Task: estimate the r²SCAN result for Zn4PdCa5 (space group P4/mmm).
Answer: abs. cross section per particle volume (small sphere in water, 400–700 nm) 36 μm²/μm³ and abs. cross section per particle volume (small sphere in water, 700–1350 nm) 4.0 μm²/μm³

Q: What does r²SCAN give for SrCaZn2In2 (space group P-3m1)?
A: The abs. cross section per particle volume (small sphere in water, 400–700 nm) is 22 μm²/μm³ and the abs. cross section per particle volume (small sphere in water, 700–1350 nm) is 4.3 μm²/μm³.

Q: What does r²SCAN give for SrNi2Al3 (space group Cmcm)?
A: The abs. cross section per particle volume (small sphere in water, 400–700 nm) is 17 μm²/μm³ and the abs. cross section per particle volume (small sphere in water, 700–1350 nm) is 7.5 μm²/μm³.

Q: What does r²SCAN give for Cu5Ni2La4 (space group P2/m)?
A: The abs. cross section per particle volume (small sphere in water, 400–700 nm) is 19 μm²/μm³ and the abs. cross section per particle volume (small sphere in water, 700–1350 nm) is 5.4 μm²/μm³.

Task: estimate the r²SCAN result for RuW3Ta4 (space group Pmmm).
Answer: abs. cross section per particle volume (small sphere in water, 400–700 nm) 12 μm²/μm³ and abs. cross section per particle volume (small sphere in water, 700–1350 nm) 4.2 μm²/μm³

Task: estimate the r2SCAN+rVV10 result for rock-salt BiY (space group Fm-3m).
Answer: abs. cross section per particle volume (small sphere in water, 400–700 nm) 12 μm²/μm³ and abs. cross section per particle volume (small sphere in water, 700–1350 nm) 3.9 μm²/μm³

Q: What does r²SCAN give for CaRh2Al2 (space group P4/mbm)?
A: The abs. cross section per particle volume (small sphere in water, 400–700 nm) is 18 μm²/μm³ and the abs. cross section per particle volume (small sphere in water, 700–1350 nm) is 6.9 μm²/μm³.

Q: What does r²SCAN give for Ce2YRu2 (space group C2/c)?
A: The abs. cross section per particle volume (small sphere in water, 400–700 nm) is 11 μm²/μm³ and the abs. cross section per particle volume (small sphere in water, 700–1350 nm) is 4.6 μm²/μm³.